First-principles data

formula, symmetry, system, theory, shortest O-Nb distance [Å], distance of O from the nearest ideal Nb site [Å], length of O's hop [Å]
Nb, #229, "diffusion of interstitial O, highest saddle point along the three-dimensional migration path, O with 4 Nb in its first coordination shell", DFT-r2SCAN, 2.06, 1.86, 1.66